First-principles data

- Ba<sub>2</sub>ZnIn in #225: r²SCAN+SOC DOS near E<sub>F</sub> (about ±0.2 eV) 0.811 states/eV per atom, average Fermi velocity 4.469 10⁵ m/s